Computed values

Calculations on the reaction MoO2Cl2 → MoO2Cl* + Cl* at a full inhibitor layer of butanal (bound by butanal → C4H7O* + ½ H2; 5.9 per nm²), less one molecule per cell, on pristine Mo(110) (1.54 nm² supercell) with rev-vdW-DF2//r2SCAN+rVV10 (remark: not checked against measurements) yield a reaction energy from the separated reactants to the adsorbed products of -0.91 eV.
With rev-vdW-DF2//r2SCAN+rVV10, we obtain for the reaction [C2H2O2]H* + RuO4 → [C2H2O2]ORuO2(OH)* at a full inhibitor layer of acetic acid (bound by AcOH + NH2* → C2H3O2* + NH3; 4.3 per nm²) on amorphous Si3N4 with 4.3 NH2 and 4.3 NH per nm² (1.16 nm² cell) (remark: not checked against measurements; from a constrained structure, not a true saddle; its edge-sharing tetrahedra may be unusually reactive; one patch of a glass that a learned potential made; the slab has a lower form) a transition-state energy relative to the separated reactants of 0.48 eV and an activation energy E$_a$ referenced to the adsorbed state of 1.02 eV.
With PBEsol ΔSCF on r2SCAN geometries, we obtain for a defect pair of an Al atom occupying a Hf lattice site and an Al atom occupying a Hf lattice site in ordered Hf$_{0.5}$Zr$_{0.5}$O$_2$ [#7] (polar orthorhombic phase, Hf and Zr in alternate (001) planes, charge -2, atom: O with 1 Al at 1.85 Å and 2 Zr at 2.01 to 2.15 Å, 1.9 Å from the defect) (remark: such values missed their lab check) a ΔE$_B$(O 1s) relative to the same site in the perfect lattice of -1.06 eV and an O 1s core-level binding energy shift relative to the average over O sites in the perfect crystal of -0.83 eV.
With r2SCAN+rVV10, we obtain for the removal of one surface atom as ZnF2(g) on rearranged form of amorphous InGaZnO4 with OH, after adsorbing 1.7 HF per nm² (1.16 nm² cell) (remark: not checked against measurements; a rebuilt layer, which a real surface needn't reach; an upper bound; one patch of a glass that a learned potential made) a removal energy of the most easily removed site found, with surface species providing any ligands of 4.20 eV.